{"compound": "rock-salt RbCl", "space_group": "Fm-3m", "experiment": "band gap = 8.2 eV (NaCl type)", "method": "HSE06@PBE", "theoretical Eg [eV]": 6.33}
{"compound": "CoNiO₂", "space_group": "R-3m, No. 166", "system": "under biaxial strain of -3.6% in the (0001) plane", "method": "revPBE", "N(E) within ~0.2 eV of EF [states/eV per atom]": 0.483, "average electron speed at the Fermi level [10⁵ m/s]": 1.746, "spin polarization near EF [%]": -99.81, "maximum spin magnetic moment on a single atom [μB]": 2.360}
{"compound": "AlAsO₄", "space_group": "P3₁21, No. 152", "method": "PBE+D3(BJ)", "theoretical Eg [eV]": 3.89}
{"compound": "AgCu2In", "space_group": "F-43m", "method": "DFT-PBEsol", "remark": "without LO-TO splitting", "highest-frequency Γ mode without LO–TO splitting [cm-1]": 176}